Simulation summary

Within PBE, InGa$_3$AlN$_5$ [P1] (P1 order with 60% unlike pairs) is found to have a density ρ of 5.674 g/cc, an avg. NN distance r$_{NN}$ of 1.958 angstrom, a lattice constant a of 5.644 angstrom, a length of lattice vector b of 6.542 angstrom and a c-axis lattice parameter of 7.309 angstrom.

TiHfS$_2$Se$_2$ [P2/m] was studied in PBE+D3(BJ), where its density ρ equals 5.873 g/cc, its avg. NN distance r$_{NN}$ equals 2.497 angstrom, its lattice constant a equals 5.850 angstrom, its length of lattice vector b equals 3.534 angstrom, its c-axis lattice parameter equals 6.133 angstrom and its β angle of the conventional unit cell equals 90.78 °.

Within PBEsol, SnWO$_5$ [Pmc2$_1$] is found to have a density ρ of 5.675 g/cc, an avg. NN distance r$_{NN}$ of 1.850 angstrom, a lattice constant a of 3.428 angstrom, a length of lattice vector b of 11.96 angstrom, a c-axis lattice parameter of 5.461 angstrom and an average of the 4 shortest interatomic distances from the Sn site of 1.974 angstrom.

AlGa$_2$N$_3$ [Cc] was studied in r2SCAN, where its density ρ equals 5.205 g/cc, its avg. NN distance r$_{NN}$ equals 1.907 angstrom, its lattice constant a equals 5.462 angstrom, its length of lattice vector b equals 9.460 angstrom, its c-axis lattice parameter equals 5.461 angstrom and its β angle of the conventional unit cell equals 109.5 °.

Within PBE, GaSc$_2$BN$_4$ [Pm] is found to have a density ρ of 3.982 g/cc, an avg. NN distance r$_{NN}$ of 1.806 angstrom, a lattice constant a of 5.071 angstrom, a length of lattice vector b of 3.356 angstrom, a c-axis lattice parameter of 5.557 angstrom and a β angle of the conventional unit cell of 93.31 °.

Ba$_2$SrTi$_2$SnO$_9$ [Cmmm] was studied in PBE, where its density ρ equals 5.997 g/cc, its avg. NN distance r$_{NN}$ equals 2.161 angstrom, its lattice constant a equals 5.736 angstrom and its c-axis lattice parameter equals 4.057 angstrom.

Within PBE, HgZrN2 [R-3m] is found to have a density ρ of 9.627 g/cc, an avg. NN distance r$_{NN}$ of 2.325 angstrom, a lattice constant a of 3.384 angstrom, a c-axis lattice parameter of 16.69 angstrom and an average of the 6 shortest interatomic distances from the Hg site of 2.581 angstrom.

Within PBEsol, CsAu3O2 [P-3m1] is found to have a density ρ of 8.233 g/cc, an avg. NN distance r$_{NN}$ of 2.307 angstrom, a lattice constant a of 5.927 angstrom, a c-axis lattice parameter of 5.010 angstrom and an average of the 3 shortest interatomic distances from the O site of 2.027 angstrom.